{"compound": "freestanding 1T-SnSe2 monolayer with one In adatom", "method": "rev-vdW-DF2", "remark": "such values missed their lab check", "transition level above valence band (+2/+1) [eV]": -1.02, "transition level below conduction band (+2/+1) [eV]": 1.74, "transition level relative to the vacuum level (+2/+1) [eV]": -7.20}
{"compound": "α-quartz SiO2(10-10) with 7.6 vicinal silanols per nm², after adsorbing 4.6 HCl per nm²", "system": "removal of one surface atom as H2O(g), 1.31 nm² cell", "method": "HSE06//r2SCAN+rVV10", "remark": "not checked against measurements; an upper bound", "removal energy (at the easiest site found, with any ligands taken from the surface) [eV]": 0.89}
{"compound": "C2H6 adsorbed on bare Pd(111)", "system": "coverage 0.95 per nm², intact", "method": "r2SCAN+rVV10", "remark": "this method missed its lab check", "adsorption energy (negative if bound) [eV]": -0.43}
{"compound": "monoclinic HfO2", "space_group": "P21/c", "system": "Rh on Hf's site, charge +2, spin 3/2, about C1 symmetry, nucleus: O with 1 Rh at 1.90 Å and 2 Hf at 2.11 to 2.17 Å, 1.9 Å from the atom with the most spin", "method": "DD-PBE0 on HSE06 geometries", "remark": "a lower, rearranged state exists", "isotropic ¹⁷O hyperfine coupling a [MHz]": -4.19, "axial ¹⁷O hyperfine coupling b (A∥ = a + 2b) [MHz]": -8.71, "quadrupole coupling eQVzz/h of ¹⁷O [MHz]": -6.21, "net spin on the atom (in its Voronoi cell) [electrons]": 0.145}